DFT results

cesium vanadium trioxide (space group Pbcm), temperature: 300 by Boltzmann equation in PET-MAD, on a structure that the potential relaxed and DFT didn't => average phonon linewidth-to-frequency ratio at 300 K from the Boltzmann transport equation with a machine-learned interatomic potential 10.82 %
ordered Tc3Ge0.5Si0.5(104) slab (space group P4/mmm) by DFT-PBEsol => specific surface energy 2.37 J m-2
CaRu2H6 (space group Pnma) by DFT (r2SCAN) => bulk elastic modulus 109 GPa
Ca2LaY5Te8 (space group P4/mmm) by r²SCAN+rVV10 => shear modulus of elasticity 31 GPa, E-modulus 79 GPa
Ba8In8O19 (space group Cm) by DFT (r2SCAN) => magnetization M 0.00 μB/atom
Ca2ScNbO6 (space group P21/c) by DFT (r2SCAN) => density ρ 4.28 g cm⁻³, ΔE vs. competing phases -25 meV atom⁻¹, E_coh 6.59 eV/atom
GeIrSe (space group P21/c) by G0W0 with the Wannier-Mott model (from r²SCAN) (remark: estimated for the indirect exciton, with the direct one at 1.62 eV, and with the binding by the Wannier-Mott model) => calculated G0W0+BSE optical gap 1.33 eV
HoHg3 (space group P63/mmc) by Meep, on r²SCAN => extinction ratio of the wire grid at 248 nm 18.7 dB, WGP transmission T (λ = 248 nm) 44 %
Nb3Sb2Te5(211) slab (space group I-43m) by r²SCAN+rVV10 (remark: may be polar) => specific surface energy 1.10 J m-2
Mg3NbN3F (space group R3m) by DFT (r2SCAN) (remark: only rough, in a semimetal) => intermediate-to-maximum principal plasma frequency ratio 0.91
Ru2HfGa (space group Fm-3m), (210) surface by DFT (r2SCAN) => E_vac − EF 4.00 eV
Mg3MnO4 (space group Pm-3m), temperature: 300, grain: 20 by Boltzmann equation in PET-OMat, on a structure that the potential relaxed and DFT didn't => average phonon linewidth-to-frequency ratio at 300 K from the Boltzmann transport equation with a machine-learned interatomic potential 1.91 %, relative weight of the Wigner coherence term in κ_lat at 300 K (BTE with an ML interatomic potential) 3.24 %, 4ph share of the total scattering rate of heat-carrying phonons at 300 K (phonon BTE with an ML potential) 10.1 %, mean free path above which phonons carry half of the heat at 300 K (Boltzmann transport, machine-learned potential) 52.3 nm
Ba2Hf2Ge3O12 (space group P212121) by DFT (r2SCAN) => shear modulus of elasticity 41 GPa, E-modulus 102 GPa
BeCdSi2P4 (space group I-4), temperature: 300 by Boltzmann equation in PET-MAD, on a structure that the potential relaxed and DFT didn't => relative weight of the Wigner coherence term in κ_lat at 300 K (BTE with an ML interatomic potential) 0.31 %, 4ph share of the total scattering rate of heat-carrying phonons at 300 K (phonon BTE with an ML potential) 5.6 %, mean free path above which phonons carry half of the heat at 300 K (Boltzmann transport, machine-learned potential) 235.3 nm, lattice thermal conductivity κa at 300 K (Boltzmann transport, ML potential) 20.72 W/(m K), MLIP-based phonon thermal conductivity in the b direction at 300 K from Boltzmann transport theory 20.72 W/(m K), κL,c(300 K) from MLIP + phonon BTE 17.23 W/(m K)
ordered AlAs0.25P0.75 (space group Amm2) by r²SCAN+rVV10 => bulk elastic modulus 88 GPa
Mo2RuAl4B2 (space group I-4m2) by phonons alone in r²SCAN, at 300 K => electron mean free path λ at 300 K (r2SCAN, with any SOC correction) 10.4 nm, r2SCAN electron-phonon resistivity at 300 K, SOC-corrected where applicable 33.46 μΩ·cm